DFT results

DFT (r2SCAN) gives Al₈Cu₄Tm [I4/mmm] a V_zz(Cu) of -2.12 ×10²¹ V/m², an asymmetry parameter of the electric field gradient at Cu of 0.56, a modulus of the copper nuclear quadrupole coupling e²Qq/h of 11.3 MHz and a highest Cu NQR frequency of 5.92 MHz.

hybrid DFT (HSE06) predicts that BaYb2Sb2 [P-3m1] has a calculated smallest valence-to-conduction band separation at the same k-point of 1.50 eV, a calculated energy gap including spin-orbit interaction of 0.96 eV and a calculated smallest direct gap including spin–orbit coupling (SOC) of 0.97 eV.

r2SCAN+rVV10 gives C₁₄H₁₅N₅S₂ [P1̄] an energy offset between the first and second valence bands of 0.00 eV.

r2SCAN+rVV10 predicts that Cd5GeBr12 [C2/m] has a formation enthalpy of -0.96 eV per atom.